DFT results

compound; method; remark; Em of the substitutional Mg–Al vacancy pair along [001] [eV]; Em of the substitutional Mg–Al vacancy pair along [1-20] [eV]; Mg interstitial(cy) migration barrier along [001] [eV]; Mg interstitial(cy) migration barrier along [1-20] [eV]
intergranular diffusion of Mg along the Σ5 (210)[001] symmetrical tilt boundary in fcc Al; RPBE; the same calculation in r2SCAN missed its lab check; 0.80; 0.95; 0.98; 1.17